{"compound": "PtBa4O6", "space_group": "R-3c", "system": "ion: Ag, by: interstitial", "method": "the learned potential PET-MAD (on structures that it relaxed and DFT didn't)", "Ag interstitial migration energy Em (machine learning interatomic potential) [eV]": 0.28}